MACE-MPA-0+D3(BJ) (machine-learned potential) run on orthorhombic ordered WS1.5Te0.5 [Imm2, orthorhombic] (remark: without LO-TO splitting) finished: ω_max(Γ) = 424 cm^-1